MnSr2O3Cl (P4/nmm), (100) slab, thickness t = 7.7 Å by r2SCAN+rVV10 (remark: doubtful: it includes the strain energy of another functional's geometry) → surface energy 0.98 J/m²
TiVGe (P4/nmm), (001) surface, 7.0 Å film by PET-OMat-S (machine-learned potential) → surface energy 1.71 J/m²
In2Ti5Sb (I4/mmm), (100) slab, thickness t = 10.4 Å by hybrid DFT (HSE06) (remark: doubtful: it includes the strain energy of another functional's geometry) → surface energy 1.53 J/m²
VInCsCl6 (P312), (11-20) slab, thickness t = 9.8 Å by r2SCAN+rVV10 (remark: not the ground state; doubtful: the cell's symmetry or starting geometry may have kept it from a lower structure) → surface energy 0.42 J/m²
La2Ca4As3O2 (I4/mmm), (101) slab, thickness t = 8.9 Å by DFT (r2SCAN) → surface energy 0.83 J/m²
nickel polonide (NiPo) (P63/mmc), (10-10) slab, thickness t = 7.2 Å by HSE12s (remark: doubtful: it includes the strain energy of another functional's geometry) → surface energy 0.33 J/m²
LaO2 (Amm2), (010) slab, thickness t = 5.6 Å by HISS (remark: doubtful: it includes the strain energy of another functional's geometry) → surface energy 1.15 J/m²
Sc2PdSi2 (P4/mbm), (100) surface, 6.3 Å film by DFT (r2SCAN) → surface energy 1.70 J/m²
BaH4O2Br2 (C2/c), (001) surface, 11.4 Å film by HSE12s (remark: doubtful: it includes the strain energy of another functional's geometry) → surface energy 0.16 J/m²
Pb3SSe2 (P21/m), (010) surface, 6.4 Å film by PET-OMAD-S (machine-learned potential) → surface energy 0.55 J/m²
platinum digermanide (PtGe2) (Fm-3m), (110) slab, thickness t = 10.6 Å by r2SCAN+SOC → surface energy 0.79 J/m²
AlAgCo (I4mm), (100) slab, thickness t = 8.7 Å by DFT (r2SCAN) → surface energy 1.33 J/m²
Si2CGe (C2), (100) slab, thickness t = 6.9 Å by DFT (r2SCAN) → surface energy 1.24 J/m²
Nb2TaTiN4 (P4mm), (110) slab, thickness t = 6.5 Å by DFT-PBEsol → surface energy 1.60 J/m²
Pb3SSeTe (C2/m), (100) slab, thickness t = 13.0 Å by DFT (LDA) (remark: doubtful: it includes the strain energy of another functional's geometry) → surface energy 0.51 J/m²
In2ScYN4 (I-4m2), (100) slab, thickness t = 11.8 Å by PET-OMAD-S (machine-learned potential) → surface energy 0.92 J/m²
GaCoRhNb (F-43m), (110) slab, thickness t = 10.7 Å by hybrid DFT (HSE06) (remark: doubtful: it includes the strain energy of another functional's geometry) → surface energy 2.43 J/m²
Pd2ZrSr (P4/mmm), (110) slab, thickness t = 4.8 Å by DFT-PBEsol → surface energy 0.93 J/m²
Y4CTe2 (C2/m), (001) slab, thickness t = 7.3 Å by hybrid DFT (HSE06) (remark: doubtful: it includes the strain energy of another functional's geometry) → surface energy 0.50 J/m²
HfTaCN (R-3m), (11-20) surface, 6.3 Å film by DFT-PBEsol → surface energy 3.25 J/m²
MgZn5O6 (C2/m), (100) surface, 19.1 Å film by rigid-ion Morse (force field) → surface energy 1.02 J/m²
Co2VSi3 (R3m), (11-20) slab, thickness t = 3.7 Å by DFT (r2SCAN) → surface energy 2.23 J/m²
calcium pyroselenite (CaSe2O5) (C2/c), (001) slab, thickness t = 10.7 Å by DFT-PBEsol → surface energy 0.22 J/m²
Zr6RuIn (R-3), (10-10) surface, 9.3 Å film by MACE-MPA-0 (machine-learned potential) → surface energy 1.57 J/m²